At the HSE06-D3(BJ)//r²SCAN+rVV10 level, the reaction MoO2Br2 → MoO2Br* + Br* on non-crystalline Ta₂O₅ with 4.7 surface OH groups per square nanometer (1.27 nm² surface unit cell) (remark: r2SCAN+rVV10 missed its lab check on barriers; a higher saddle may lie on the way; one patch of a glass that a learned potential made; other bonds change too; the saddle may be that of another motion; the slab has a lower form) shows a transition-state level, with the zero of energy at the separated reactants of -1.63 eV.

At the transition-state theory on ωB97M-V//r²SCAN+rVV10 level, the reaction Mo(C6H6)(C6H6·H)* + H2 → Mo(C6H6·H)(H2)* + C6H6 (with further changes of bonds, with the co-reactant's H-H bond parted) on amorphous SiO2 with 4.1 OH per nm², carrying the product of O-H* + Mo(C6H6)2 → O-Mo(C6H6)(C6H6·H)* (at a gas pressure of 10 Pa, in a 1.45 nm² simulation cell) (remark: not checked against measurements; a lower path may exist; from a constrained structure, not a true saddle; one patch of a glass that a learned potential made; other bonds change too; the precursor's own reaction is doubtful; the slab has a lower form; with estimated vibrations) shows a log10(r_net / s⁻¹) per site at 150 °C, competing reactions neglected of -11.1, a log10(r_net / s⁻¹) per site at 250 °C, competing reactions neglected of -8.4, a log10(r_net / s⁻¹) per site at 350 °C, competing reactions neglected of -6.5 and a log10(r_net / s⁻¹) per site at 450 °C, competing reactions neglected of -5.1.